DFT results

[r²SCAN+rVV10] a single Sn adatom on Ta(100): closest Ta separation at the diffusion saddle point (lowest-barrier hop) = 2.74 angstrom, height above the topmost atom of the clean surface at the saddle point of the lowest-barrier hop = 1.95 angstrom, Bader charge at the saddle point for the most favorable hop = -0.43 e, magnitude of the adatom's Hirshfeld spin moment at the transition state of the lowest-barrier hop = 0.00 μ_B